Simulation summary

DFT (r2SCAN) predicts that L12 Pd$_3$Sn [No. 221] has an average Bader volume per Pd atom of 16.2 Å³ and an average Bader volume per Sn atom of 15.5 Å³.
DFT (r2SCAN) predicts that Ni$_6$PtSb [No. 187] has an ε$_2$^inter(3 eV) of 11 and an ε$_2$^inter(5 eV) of 6.5.
DFT (r2SCAN) predicts that Ag$_3$Al$_4$ [No. 107] has a shortest Ag–Al bond length of 2.79 Å and a nearest-neighbour Al–Al distance of 2.84 Å.
DFT (r2SCAN) gives LaAg2Zn3 [P6/mmm] a reflectivity at 450 nm of 57 %, a reflectivity at 550 nm of 65 %, a reflectivity at 633 nm of 60 % and a reflectivity at 650 nm of 60 %.